First-principles data

A15 Mo3Ge in Pm-3n was studied in PBEsol, where its formation energy per atom equals -0.20 eV per atom. Experiment gives it a formation enthalpy of -21 kJ/mol. Within OFR2, C2MoNbW2 in Pm, #6 (remark: doubtful: it includes the strain energy of another functional's geometry) is found to have a formation energy per atom of -0.22 eV per atom. Ba2GaAl in R3m was studied in HSE06+D3(BJ), where its formation energy per atom equals -0.33 eV per atom. Within PBEsol, BaPdAsO6 in P312 is found to have a formation energy per atom of -1.39 eV per atom. Within LDA, GeTiV in P4/nmm, #129 (remark: doubtful: it includes the strain energy of another functional's geometry) is found to have a formation energy per atom of -0.63 eV per atom. AgCs2O2Rb3Te in Pmm2, #25 was studied in AM05 (remark: doubtful: it includes the strain energy of another functional's geometry), where its formation energy per atom equals -0.93 eV per atom. Within rev-vdW-DF2, Pt3S2Se2Te2 in P3m1, #156 is found to have a formation energy per atom of -0.38 eV per atom. ordered Na0.75Li0.25Br in Pm-3m, #221 was studied in LDA, where its formation energy per atom equals -1.79 eV per atom. B4ScW2 in Immm, #71 was studied in PBEsol, where its formation energy per atom equals -0.70 eV per atom. BiIPb2 in R-3m, #166 was studied in HSE06 (remark: doubtful: it includes the strain energy of another functional's geometry), where its formation energy per atom equals -0.27 eV per atom. Within LAK, AlHfPd2 in I4/mmm, #139 is found to have a formation energy per atom of -0.73 eV per atom. Within r2SCAN+D3(BJ)-ATM, Ag2AuIn in P4mm, #99 is found to have a formation energy per atom of -0.08 eV per atom. Within AM05, Ti2Pt2GeSi in R3m (remark: doubtful: it includes the strain energy of another functional's geometry) is found to have a formation energy per atom of -0.92 eV per atom. Within optB88-vdW, HfIr2Sc in Cmmm, #65 is found to have a formation energy per atom of -1.06 eV per atom. ordered PbSe0.75Te0.25 in R3m, #160 was studied in BEEF-vdW, where its formation energy per atom equals -0.40 eV per atom. Al2C2La in P-3m1, #164 was studied in r2SCAN, where its formation energy per atom equals -0.40 eV per atom. Pb2S2Se2Ti in Fmm2, #42 was studied in HSE06, where its formation energy per atom equals -0.85 eV per atom. N3WY in R3c, #161 was studied in SevenNet-0 (machine-learned potential), where its formation energy per atom equals -1.01 eV per atom. ordered GaP0.5As0.5 in Cm, #8 was studied in PBEsol+D3(BJ), where its formation energy per atom equals -0.29 eV per atom. CN5Ti5V in P3m1, #156 was studied in LDA (remark: doubtful: it includes the strain energy of another functional's geometry), where its formation energy per atom equals -1.83 eV per atom. beryllium telluride (BeTe) in P4_2/mnm, #136 was studied in HSE06 (remark: doubtful: it includes the strain energy of another functional's geometry), where its formation energy per atom equals -0.42 eV per atom. BaCoP2Rh in I-4m2, #119 was studied in PBEsol, where its formation energy per atom equals -0.95 eV per atom. Within r2SCAN, CuPt4 in I4/m, #87 is found to have a formation energy per atom of -0.09 eV per atom. NiPSr2 in Amm2, #38 was studied in LAK (remark: doubtful: it includes the strain energy of another functional's geometry), where its formation energy per atom equals -0.58 eV per atom.